{"formula": "YAuO₃", "sg": "No. 11", "xc": "r2SCAN", "highest polar longitudinal frequency [cm-1]": 710}
{"formula": "Ca₂Sb₂O₂Se₃", "sg": "No. 12", "xc": "r2SCAN", "highest polar longitudinal frequency [cm-1]": 619}
{"formula": "CaLu2O4", "sg": "Pnma", "xc": "r2SCAN", "highest polar longitudinal frequency [cm-1]": 667}
{"formula": "aragonite (calcium carbonate)", "xc": "r2SCAN", "highest polar longitudinal frequency [cm-1]": 1601}
{"formula": "MgCrO3", "sg": "P-1", "xc": "r2SCAN+U and HSE06", "highest polar longitudinal frequency [cm-1]": 805}
{"formula": "potassium hexabromoselenate (K₂SeBr₆)", "sg": "No. 128", "xc": "r2SCAN and r2SCAN+rVV10", "remark": "has imaginary modes", "highest polar longitudinal frequency [cm-1]": 252}
{"formula": "Na(N₂H₄)₂(BH₄)", "sg": "No. 9", "xc": "r2SCAN", "highest polar longitudinal frequency [cm-1]": 3501}
{"formula": "Zn₂VO(PO₄)₂", "sg": "No. 108", "xc": "r2SCAN+U and HSE06", "highest polar longitudinal frequency [cm-1]": 1292}
{"formula": "ZnIn₂SeS₃", "sg": "No. 1", "xc": "r2SCAN and r2SCAN+rVV10", "highest polar longitudinal frequency [cm-1]": 347}
{"formula": "Cu₂BeSnSe₄", "sg": "No. 82", "xc": "r2SCAN", "highest polar longitudinal frequency [cm-1]": 467}
{"formula": "CrSiS₃", "sg": "No. 148", "xc": "r2SCAN+rVV10 and HSE06", "highest polar longitudinal frequency [cm-1]": 565}
{"formula": "ordered Hg₀.₅Zn₀.₅Se", "sg": "No. 31", "xc": "r2SCAN and r2SCAN+rVV10", "highest polar longitudinal frequency [cm-1]": 233}
{"formula": "TiIrZnAl", "sg": "No. 216", "xc": "r2SCAN", "highest polar longitudinal frequency [cm-1]": 303}
{"formula": "InGaSe₃", "sg": "No. 36", "xc": "r2SCAN and r2SCAN+rVV10", "highest polar longitudinal frequency [cm-1]": 293}
{"formula": "wurtz-stannite Ag₂CdSnS₄", "xc": "r2SCAN and r2SCAN+rVV10", "highest polar longitudinal frequency [cm-1]": 366}
{"formula": "Mg3TeO6", "sg": "R-3", "xc": "r2SCAN", "highest polar longitudinal frequency [cm-1]": 802}
{"formula": "MgFeGeO₄", "sg": "No. 74", "xc": "r2SCAN+U and HSE06", "highest polar longitudinal frequency [cm-1]": 789}
{"formula": "SrGa2B2O7", "sg": "Cmcm", "xc": "r2SCAN", "highest polar longitudinal frequency [cm-1]": 1449}
{"formula": "ordered Hg₀.₅Zn₀.₅O", "sg": "No. 166", "xc": "r2SCAN", "highest polar longitudinal frequency [cm-1]": 695}
{"formula": "C₁₄H₁₈O₁₂S₂Zn", "sg": "No. 2", "xc": "r2SCAN and r2SCAN+rVV10", "highest polar longitudinal frequency [cm-1]": 3691}
{"formula": "niobium nitride (NbN)", "sg": "No. 109", "xc": "r2SCAN", "highest polar longitudinal frequency [cm-1]": 564}
{"formula": "BiMgO₂F", "sg": "No. 99", "xc": "r2SCAN", "highest polar longitudinal frequency [cm-1]": 617}
{"formula": "La₂ScCrS₆", "sg": "No. 14", "xc": "r2SCAN and PBEsol+U", "highest polar longitudinal frequency [cm-1]": 376}
{"formula": "vuagnatite (CaAlSiO₄(OH))", "xc": "r2SCAN", "highest polar longitudinal frequency [cm-1]": 2795}